Calculated properties

r2SCAN+D4 predicts that UOF4 (I4/m) has a net spin moment of 0.0 μ_B/atom.
HSE predicts that GeI3F (R3m) has a computed Eg of 2.6 eV.
r2SCAN, at 0 K, by one route gives KTbGeS4 (P21) a spontaneous polarization of 10.9 μC cm⁻².
r2SCAN+rVV10 predicts that Au2Ga5Sb (P-3m1) has a D_calc of 8.32 g/cm^3, an E_hull (compound itself excluded from the hull) of 44 meV per atom, a cohesive energy Ec of 3.36 eV/atom and a density of states at the Fermi level of 0.21 per eV per atom.
r2SCAN+rVV10 gives CsTi2Bi2O (P4/mmm) a computed Eg of 0.0 eV.
r2SCAN+rVV10 predicts that KTaTe2 (P21/m) has a net spin moment of 0.0 μ_B/atom.
r²SCAN gives Ca2Pd3 (Immm) a r2SCAN resistivity of a square wire of width 8 nm at 300 K of 27.1 micro-ohm cm.
r²SCAN gives ZrSe2S (P21/m) a high-frequency dielectric constant of 9.10.
HSE predicts that SbAsO4 (P21/m) has a computed smallest direct band-gap energy Eg,dir of 5.03 eV, a D_calc of 4.43 g/cm^3 and an E_hull (compound itself excluded from the hull) of -1 meV per atom.
r²SCAN predicts that BaCdO2 (Cmcm) has a computed Kane energy EP of the lowest direct interband transition of 0.00 eV.
r2SCAN+rVV10 gives Cs2HgCdCl6 (Fm-3m) a D_calc of 4.54 g/cm^3, an E_hull (compound itself excluded from the hull) of 7 meV per atom and a cohesive energy Ec of 2.83 eV/atom.
r²SCAN gives CaCuZn3Al (P-6m2) a r2SCAN resistivity of a square wire of width 8 nm at 300 K of 18.7 micro-ohm cm.
GGA-PBE gives SrGa2P2 (R-3m) a cell volume per atom of 23 Å3/atom.
a learned potential, on a structure that the potential relaxed and DFT didn't gives SrS4O13 (C2/c) a mean atomic volume of the structure optimised with a machine-learned potential and not with DFT of 17.71 Å3/atom, an E_f (MLIP energy and geometry, not DFT-relaxed) of -1.658 eV/atom and a machine-learned force field energy above the hull of competing phases (MLFF-optimised geometry, not optimised by DFT) of 46 meV per atom.
r2SCAN+rVV10 predicts that Li2Si4O9 (P-1) has a D_calc of 2.15 g/cm^3 and a cohesive energy Ec of 6.10 eV/atom.
r²SCAN predicts that LiCa2AgAs2 (Pmc21) has a D_calc of 4.53 g/cm^3, an E_hull (compound itself excluded from the hull) of 1 meV per atom and a cohesive energy Ec of 3.46 eV/atom.